Crystal	Symmetry	Case	Functional	Thermopower at room temperature for a doping level of 1e+18 cm⁻³ [uV/K]	Thermopower at room temperature for a doping level of 1e+19 cm⁻³ [uV/K]	Thermopower at room temperature for a doping level of 1e+20 cm⁻³ [uV/K]	Thermopower at room temperature for a doping level of 1e+21 cm⁻³ [uV/K]
Aurivillius-phase SrBi<sub>2</sub>Ta<sub>2</sub>O<sub>9</sub>	Cmc2<sub>1</sub>, No. 36	free holes	r2SCAN+SOC	746	548	351	165